DFT results

## BiTeF (P6₃mc)
PBEsol results
calculated band gap: 1.04 eV

## CdNi₆Ta (P4/mmm)
PBEsol results
single-crystal elastic constant C33: 273.2 GPa
single-crystal elastic constant C44: 119.8 GPa
Poisson's ratio ν_H in the Hill approximation: 0.310
longitudinal wave speed c_L in a polycrystal: 5.398 km/s
polycrystalline shear wave velocity: 2.831 km/s
θ_D from elastic constants: 410.8 K

## In₂SrH₂ (P3̄m1)
HSEsol results
remark: without LO-TO splitting
highest-frequency Γ mode without LO–TO splitting: 1295 1/cm

## VNb₅C₆ (P3̄m1)
HSE06 results
remark: doubtful: it includes the strain energy of another functional's geometry
E_form: -0.64 eV per atom